Computed values

Task: estimate the r2SCAN+rVV10 result for vanadyl phosphate (space group P4/nmm).
Answer: bulk modulus 78 GPa